DFT results

orthorhombic Pt<sub>3</sub>InO<sub>6</sub> (platinum indium oxide) (No. 65) / r2SCAN meta-GGA / unscreened plasma energy of free electrons: 2.17 eV / least unscreened plasma energy over polarisations: 1.08 eV / sunlight absorbed by an opaque piece: 69 % / daylight through a 10 nm film: 48 % / width of hyperbolic range: 0.42 eV / mean interband ε2 from 800 to 2500 nm: 0.93
simple cubic elemental tin / r2SCAN meta-GGA / unscreened plasma energy of free electrons: 10.31 eV / lowest plasmon: 13.71 eV / plasmonic quality −ε1/ε2 at 633 nm: 4.7 / sunlight absorbed by an opaque piece: 7 % / daylight through a 10 nm film: 20 % / mean interband ε2 from 800 to 2500 nm: 47
orthorhombic ZrAlSb<sub>2</sub> (zirconium aluminum antimonide) (No. 38) / r2SCAN meta-GGA / unscreened plasma energy of free electrons: 4.25 eV / least unscreened plasma energy over polarisations: 1.78 eV / lowest plasmon: 16.54 eV / sunlight absorbed by an opaque piece: 47 % / daylight through a 10 nm film: 22 % / width of hyperbolic range: 0.00 eV
orthorhombic intermetallic K<sub>2</sub>Ag<sub>2</sub>Au (No. 71) / r2SCAN meta-GGA / unscreened plasma energy of free electrons: 4.11 eV / least unscreened plasma energy over polarisations: 2.86 eV / lowest plasmon: 6.37 eV / plasmonic quality −ε1/ε2 at 633 nm: 0.86 / sunlight absorbed by an opaque piece: 48 % / daylight through a 10 nm film: 55 %
cubic GeLa<sub>8</sub>Se<sub>7</sub> (No. 225) / r2SCAN+rVV10 / unscreened plasma energy of free electrons: 4.17 eV / lowest plasmon: 11.52 eV / sunlight absorbed by an opaque piece: 53 % / daylight through a 10 nm film: 61 % / mean interband ε2 from 800 to 2500 nm: 2.7
tetragonal intermetallic La<sub>2</sub>NiPt<sub>3</sub>Ga<sub>4</sub> (No. 115) / r2SCAN meta-GGA / unscreened plasma energy of free electrons: 4.23 eV / least unscreened plasma energy over polarisations: 2.51 eV / lowest plasmon: 13.59 eV / plasmonic quality −ε1/ε2 at 633 nm: 0.28 / sunlight absorbed by an opaque piece: 38 % / daylight through a 10 nm film: 32 %
tetragonal La<sub>2</sub>Rh<sub>4</sub>PdGe<sub>3</sub> (lanthanum rhodium palladium germanide) (No. 115) / r2SCAN meta-GGA / unscreened plasma energy of free electrons: 3.07 eV / least unscreened plasma energy over polarisations: 2.01 eV / lowest plasmon: 14.33 eV / plasmonic quality −ε1/ε2 at 633 nm: 0.11 / sunlight absorbed by an opaque piece: 43 % / daylight through a 10 nm film: 27 %
tetragonal LaRuRhSi<sub>2</sub> (lanthanum ruthenium rhodium silicide) (No. 119) / r2SCAN meta-GGA / unscreened plasma energy of free electrons: 4.24 eV / least unscreened plasma energy over polarisations: 3.39 eV / lowest plasmon: 15.33 eV / sunlight absorbed by an opaque piece: 49 % / daylight through a 10 nm film: 29 % / width of hyperbolic range: 0.00 eV
V3As2 (P4/m) / r2SCAN meta-GGA / unscreened plasma energy of free electrons: 1.63 eV / least unscreened plasma energy over polarisations: 1.45 eV / lowest plasmon: 21.42 eV / sunlight absorbed by an opaque piece: 49 % / daylight through a 10 nm film: 25 % / width of hyperbolic range: 0.00 eV
tetragonal intermetallic TaCrIr<sub>2</sub> (No. 139) / r2SCAN meta-GGA / unscreened plasma energy of free electrons: 3.54 eV / lowest plasmon: 9.21 eV / sunlight absorbed by an opaque piece: 41 % / daylight through a 10 nm film: 15 % / mean interband ε2 from 800 to 2500 nm: 43
monoclinic intermetallic WMoRh<sub>4</sub> (No. 12) / r2SCAN meta-GGA / unscreened plasma energy of free electrons: 6.26 eV / least unscreened plasma energy over polarisations: 4.62 eV / lowest plasmon: 9.86 eV / plasmonic quality −ε1/ε2 at 633 nm: 0.07 / sunlight absorbed by an opaque piece: 31 % / daylight through a 10 nm film: 9 %
hexagonal intermetallic ZrAuAl (No. 186) / r2SCAN meta-GGA / unscreened plasma energy of free electrons: 1.99 eV / least unscreened plasma energy over polarisations: 1.61 eV / lowest plasmon: 14.48 eV / interband onset: 0.46 eV / sunlight absorbed by an opaque piece: 48 % / daylight through a 10 nm film: 19 %